With HSE06, we obtain for silicon at the oxygen position (Si_O) in rhombohedral lanthanum aluminum oxide a distance from the Si atom to its nearest neighbour, O (charge +6) of 1.60 Å, a displacement of the Si atom from the lattice site (charge +6) of 2.20 Å, a distance from the Si atom to its nearest neighbour, O (charge +4) of 1.80 Å, a displacement of the Si atom from the lattice site (charge +4) of 0.84 Å, a distance from the Si atom to its nearest neighbour, O (charge +2) of 1.74 Å and a displacement of the Si atom from the lattice site (charge +2) of 0.61 Å.
With r²SCAN, we obtain for chlorine segregated at the Ru(0001)∥N-terminated wz-AlN(000-1) coincidence interface (most stable site, one solute atom per 0.76 nm², matched at 4:3 surface cells, rotated by 30°, AlN strained by 0.5% and 0.5%) (remark: an idealized interface, with no sites tried inside the AlN) a shortest Cl-Ru distance from the solute of 2.46 Å, a shortest Cl-N distance from the solute of 2.98 Å, a shortest Cl-Al distance from the solute of 3.39 Å, a Bader charge of the Cl solute of -0.48 e and a Voronoi volume of the Cl solute of 14.0 Å³.
Calculations on the reaction O-H* + Ta(NtBu)(NMe2)3 → O-Ta(NtBu)(NMe2)2* + HNMe2 (first ligand exchange) on hydroxylated Al2O3(0001) of the α phase, with 15.3 bridging OH groups per nm² (1.37 nm² cell) with RPBE//r2SCAN+rVV10 (remark: not checked against measurements) yield an adsorption energy before reaction (negative if bound) of 1.20 eV, a reaction energy (from the separated reactants to the separated products, at the best site found) of 0.12 eV and a reaction energy (from the separated reactants to the adsorbed products, before desorption) of 1.90 eV.
Calculations on an O atom (bonded to 1 Ga and 4 Zn; 2.72 Å from the defect) at an O vacancy holding one H (charge +1; as H on metal; the missing O was bonded to 1 In, 1 Ga and 2 Zn; nearest metals Zn at 1.8 Å, Zn at 1.9 Å, In at 2.2 Å, Ga at 2.3 Å and Zn at 3.4 Å) in amorphous In-Ga-Zn oxide (In:Ga:Zn = 2:1:3) with r²SCAN (remark: such values missed their lab check; a learned potential made the glass; the sign means little, as η is near 1) yield a quadrupole coupling C_Q of ¹⁷O of 1.14 MHz and a field-gradient asymmetry η of 0.95.
With HSE06 on r2SCAN geometries, we obtain for an O atom (bonded to 2 In and 2 Ga; to 1 In and 2 Ga without the defect; 2.47 Å from the defect) at interstitial H (charge -1; as H on metal; nearest metals Ga at 1.7 Å, In at 2.0 Å, Ga at 2.6 Å, In at 3.6 Å and Ga at 3.7 Å) in amorphous In-Ga oxide (In:Ga = 3:1) (remark: such values missed their lab check; a learned potential made the glass; usually not the lowest form at this charge) a quadrupole coupling C_Q of ¹⁷O of 3.06 MHz.
With r2SCAN+rVV10, we obtain for the etch step (*Ge)2(*GeI)GeI → the surface without it + GeI2(g) (GeI2 leaving, with its neighbour's I; once the site has reacted with 1 I2) on adsorbate-free Ge(100)-p(2×2), buckled dimers (1.28 nm² cell) (remark: this method missed its lab check on desorption; for the first to leave a perfect terrace; its electronic state is in doubt) a reaction energy (to the separated products) of 4.22 eV.
Calculations on an ordered monolayer of the silanetriol C6H3F5O3Si (O-H* + R-Si(OH)3 → O-Si(OH)2R* + H2O, R = pentafluorophenyl) on (0001) surface of β-Si3N4 with OH and NH coverages of 6.0 and 6.0 nm⁻² (2 molecules per nm², 1 per cell) with rev-vdW-DF2 (remark: not checked against measurements; the silanes aren't cross-linked; the uncoated surface has a lower, rebuilt form) yield a reaction energy per molecule (from the uncoated surface and the gas, negative if favourable) of -0.97 eV and a reaction energy per area (from the uncoated surface and the gas, negative if favourable) of -1.9 eV/nm².
Calculations on the reaction MoH2Cp2* → MoH2(cyclo[CCHCHCHCH])(Cp)* + H* on Mo(110) with harmonic transition-state theory on r2SCAN+rVV10//rev-vdW-DF2 (remark: the same calculation in rev-vdW-DF2 missed its lab check on barriers; an adsorbate's ring lies on the surface, and has nearly left its metal; it probably has a faster way to split) yield a log10 of the forward rate constant in s⁻¹ (200 °C) of 4.1, a log10 of the forward rate constant in s⁻¹ (300 °C) of 5.7, a log10 of the forward rate constant in s⁻¹ (400 °C) of 6.8 and a log10 of the backward rate constant in s⁻¹ (300 °C, per site at unit coverages) of -2.3.
Calculations on the aqueous conversion of [Co(C5H7NO4)(H2O)3] (octahedral, quartet, ligand bound by 1 amine N and 2 carboxyl O) to [Co(C5H7NO4)(H2O)4] (octahedral, quartet, ligand bound by 1 amine N and 1 carboxyl O) (balanced by liquid water; ligand, in any protonation state: L-glutamate) with PBE0-D3(BJ)/SMD//B3LYP-D4 with no outer waters (remark: not checked against measurements) yield a standard Gibbs energy change at 25 °C of 25.8 kJ/mol.
With DD-PBE0, we obtain for a substitutional fluorine impurity (F_O) in amorphous In-Ga-Zn-O of composition In:Ga:Zn = 2:3:1 (mean over sites) (remark: a learned potential made the glass; not checked against measurements; a lower hop is often missed; one hop doesn't show how mobile it is) a lowest single-hop barrier (charge +1, F moves to another place) of 1.59 eV.
With RPBE//rev-vdW-DF2, we obtain for decomposition of adsorbed COOH to adsorbed CO and adsorbed OH on the Ir(100) surface an activation barrier from the adsorbed reactant of 0.51 eV.
With r²SCAN, we obtain for an O atom (bonded to 3 In; 3.18 Å from the defect) at an O vacancy holding two H (charge +2; as one H on metal and a hydroxyl; the missing O was bonded to 2 In and 2 Ga; nearest metals Ga at 2.0 Å, In at 2.3 Å, Ga at 2.3 Å, In at 3.0 Å and In at 3.3 Å) in a-In-Ga-O (cation ratio In:Ga = 1:1) (remark: not checked against measurements; a learned potential made the glass; without the cell's charged background, about 0.2 eV higher per unit of positive charge; with the core hole its sign may differ) an initial-state O 1s binding-energy shift (relative to its element's mean in the defect-free film) of -0.33 eV and an initial-state O 1s binding-energy shift (relative to the same atom without the defect) of -0.13 eV.